[r2SCAN] L12 ZrRh3, r²SCAN geometry: average carrier speed at the Fermi level = 5.67 ×10⁵ m/s
[r2SCAN molecular dynamics] α-quartz SiO2(0001) with 9.7 geminal silanols per nm², recoil ejection of OH from the surface, kick along the outward normal to the group OH as a whole, which has 1 O-Si bond to the surface and whose O lies 0.01 Å below the highest atom, 1.44 nm² cell at 0 K, one trajectory after a recoil of 8.136 eV: Ek of OH normal to the surface (t = 5.76 fs) = 6.81 eV, Ek of OH normal to the surface (t = 12.32 fs) = 4.63 eV, Ek of OH normal to the surface (t = 20.32 fs) = 2.77 eV, Ek of OH normal to the surface (t = 29.32 fs) = 1.70 eV, Ek of OH normal to the surface (t = 42.82 fs) = 1.07 eV, Ek of OH normal to the surface (t = 57.82 fs) = 0.79 eV
[ωB97X-D3(BJ)] gaseous BH(NEtMe), name: (ethylmethylamido)hydridoboron: zero point energy (ZPE) = 3.349 eV
[harmonic transition-state theory on RPBE//rev-vdW-DF2] CH3CCH(a) → CH3CC(a) + H(a) step on the C49-TiSi2(021) slab terminated by Si (bulk cell with a < c < b): log₁₀ of the forward rate constant kf (s⁻¹) at 200 °C = 7.9, log₁₀ of the forward rate constant kf (s⁻¹) at 300 °C = 8.8, log₁₀ of the forward rate constant kf (s⁻¹) at 400 °C = 9.5, lg(k_rev/s⁻¹) at 300 °C, site-normalised, unit coverages = 9.0, log10 of the probability of reaction per surface impingement from the gas at 300 °C = 0.0
[transition-state theory on rev-vdW-DF2//r2SCAN+rVV10] amorphous Ta2O5 with 4.7×10¹⁴ OH/cm², reaction RuCpEt(CO)2 → Ru(C5H5)Et(CO)* + CO (RuCpEt(CO)2 = dicarbonyl(cyclopentadienyl)(ethyl)ruthenium), cell footprint 1.27 nm², gas pressure set to 10 Pa (remark: this method missed its lab check on sticking probabilities; one patch of a glass that a learned potential made; the saddle may be that of another motion; the slab has a lower form; with estimated vibrations): log10 of the site-normalized net reaction rate in s⁻¹ at 150 °C, with competing channels neglected = -17.3, log10 of the site-normalized net reaction rate in s⁻¹ at 250 °C, with competing channels neglected = -14.4, log10 of the site-normalized net reaction rate in s⁻¹ at 350 °C, with competing channels neglected = -12.4, log10 of the site-normalized net reaction rate in s⁻¹ at 450 °C, with competing channels neglected = -10.9
[r2SCAN-D4//ωB97X-D3(BJ)] the gas-phase reaction Hf(CH3O)3Cp + Si(OH)(CH3)(OSiH3)2 → Hf(OSi(CH3)(OSiH3)2)(CH3O)3 + CpH, second reactant: a molecular model of a silanol beside a methyl; surface modeled: a low-k organosilicate (remark: not checked against measurements; another of the model's groups binds in the highest saddle, which may lie too low): ΔH‡(298 K) relative to separated reactants on the singlet surface = 4.3 kJ/mol
[r2SCAN] amorphous ternary oxide containing indium and gallium in a mole ratio of 3 to 1, O atom (bonded to 4 In; 3.91 Å from the defect) at interstitial H (charge +1; as a hydroxyl; nearest metals Ga at 2.5 Å, In at 2.7 Å, Ga at 2.9 Å, Ga at 3.2 Å and In at 3.2 Å) (remark: not checked against measurements; a learned potential made the glass; without the cell's charged background, about 0.2 eV higher per unit of positive charge; with the core hole its sign may differ): ΔEB(O 1s, initial state) with respect to the pristine-film O average = 0.28 eV, defect-induced initial-state shift in the O 1s binding energy of the same atom = 0.09 eV
[HSE06-D3(BJ)//r2SCAN+rVV10] amorphous AlF3 (a-AlF3), ligand transfer F* + SiHCl(CH3)2 → Cl* + SiHF(CH3)2, which hands Cl to a top Al atom (originally bonded to 5 F), 1.39 nm^2 surface supercell (remark: not checked against measurements; one site of one small amorphous model): adsorption energy E_ads prior to reaction, with negative values for exothermic adsorption = -1.15 eV, ΔEr from isolated reactants to desorbed products = -0.07 eV, reaction energy from the separated reactants to the adsorbed products, before desorption = -0.47 eV, desorption energy of the volatile product = 0.40 eV
[scalar-relativistic Hartree-Fock] an isolated pair of neutral Zn and Rh atoms, lowest electronic state found, relative to the separate atoms (remark: not checked against measurements): pair potential V(r) at r = 1.3 Å = 39.08 eV, pair potential V(r) at r = 1.4 Å = 25.56 eV, pair potential V(r) at r = 1.5 Å = 16.93 eV, pair potential V(r) at r = 1.6 Å = 11.28 eV, pair potential V(r) at r = 1.8 Å = 4.794 eV, pair potential V(r) at r = 2 Å = 2.162 eV
[HISS] hydrogen interstitial (H_i) in amorphous Ga-Zn oxide with Ga:Zn = 5:1, mean over sites, EF = E_CBM, vs. ½H2 (remark: a learned potential made the glass; not checked against measurements): defect formation energy, q = +1 = 0.38 eV, E_f (q = -1, hydride only at q = -1) = 0.21 eV
[HISS] an O vacancy with added S near the interface of amorphous Al2O3 on amorphous InGaZn4O7, 0.2 Å into the amorphous Al2O3 from interface 1 (remark: one site in one model; a nearby site is lower; a lower state of another sort isn't counted; a lower structure may be missing; includes a wider rearrangement of the stack; not checked against measurements): S binding energy with EF at the valence band edge of a-InGaZn4O7 (free-atom reference, positive = bound) = 5.72 eV
[rev-vdW-DF2] AlN(10-10) passivated with one NH2 group on every outermost Al and one H atom on every outermost N, band of the N-C stretch of CH2 bonded to C and N (mixed with the N-C stretch of CH3 bonded to N; skeletal bend at Hf bonded to five N; one mode per cell) at the reacting site after the step N-H* + Hf(NEtMe)4 → N-Hf(NEtMe)3* + HNEtMe, supercell cross-section 0.9 nm² (remark: the product may have lower forms): harmonic normal-mode frequency = 1142 cm-1